adsorbed Hf(HF)NF2 on Hf/N-terminated HfN(100)
functional: rev-vdW-DF2
Hf–N bond length in the adsorbate: 1.87 Å